{"compound": "La2Lu2SiGeO", "space_group": "Cmmm", "method": "BEEF-vdW", "remark": "doubtful: it includes the strain energy of another functional's geometry", "energy per atom referenced to the I4mm atomic arrangement [meV atom⁻¹]": 0.503}